Computed values

## PbHgSe2 (R-3m), at 6 GPa
LAK results
remark: doubtful: the gap is so narrow that the bands may be crossed or inverted
computed smallest direct gap: 1.152 eV

## HfZrO4 (P-4m2)
SevenNet-0 (machine-learned potential) results
volume: 11 Å³/atom